First-principles data

crystalline Hf3WN4/amorphous HfO2 interface, with 2 interfacial O atoms per nm² by r2SCAN (remark: a learned potential made the glass) => work function of the parted electrode 4.837 eV, unrelaxed work of separation 4.566 J/m²
Mg3Ir/amorphous ZrO2 interface by r2SCAN (remark: a learned potential made the glass) => work function of the parted electrode 3.290 eV
Bi3Co on amorphous Al2O3 by r2SCAN (remark: a learned potential made the glass) => work function of the parted electrode 4.033 eV, unrelaxed work of separation 0.190 J/m²
crystalline NbZn/amorphous ZrO2 interface, with 7 interfacial O atoms per nm² by r2SCAN (remark: a learned potential made the glass) => work function of the parted electrode 4.694 eV, unrelaxed work of separation 3.037 J/m²
CdZr/amorphous Al2O3 interface by r2SCAN (remark: a learned potential made the glass) => work function of the parted electrode 3.680 eV, unrelaxed work of separation 1.173 J/m²
crystalline Ta3YN4 on amorphous HfO2 with 2 O/nm² between them by r2SCAN (remark: a learned potential made the glass) => work function of the parted electrode 4.438 eV, unrelaxed work of separation 4.015 J/m²
crystalline Hf3MoC4/amorphous HfO2 interface, with 7 interfacial O atoms per nm² by r2SCAN (remark: a learned potential made the glass) => work function of the parted electrode 5.201 eV
crystalline Pt3Tc on amorphous Al2O3 with 2 O/nm² between them by r2SCAN (remark: a learned potential made the glass) => work function of the parted electrode 5.750 eV, unrelaxed work of separation 1.632 J/m²
crystalline TiN/amorphous HfSiO4 interface, with 7 interfacial O atoms per nm² by r2SCAN (remark: a learned potential made the glass) => work function of the parted electrode 5.445 eV
crystalline Zr3TaN4/amorphous HfO2 interface, with 4.5 interfacial O atoms per nm² by r2SCAN (remark: a learned potential made the glass) => work function of the parted electrode 5.593 eV
crystalline Nb3Al/amorphous HfO2 interface, with 4.5 interfacial O atoms per nm² by r2SCAN (remark: a learned potential made the glass) => work function of the parted electrode 4.676 eV, unrelaxed work of separation 2.918 J/m²
crystalline Pt3Ta/amorphous ZrO2 interface, with 2 interfacial O atoms per nm² by r2SCAN (remark: a learned potential made the glass) => work function of the parted electrode 5.654 eV, unrelaxed work of separation 3.390 J/m²